Calculated properties

Q: What does RPBE//rev-vdW-DF2 give for Al(CH3CH(CH2)CH3)I(ads) on Al3Sc(111) (Al/Sc-terminated) (remark: the same calculation in rev-vdW-DF2 missed its lab check)?
A: The formation energy w.r.t. Al(s) + CH4(g) + HI(g) + H2(g) is 1.50 eV.

Q: What does optB88-vdW//rev-vdW-DF2 give for Ru(dmbd) adsorbed on Ru/Si-terminated CsCl-type RuSi(110) (dmbd: 2,3-dimethylbutadiene) (remark: the same calculation in rev-vdW-DF2 missed its lab check)?
A: The formation energy relative to Ru(s), CH4(g) and H2(g) is 4.92 eV.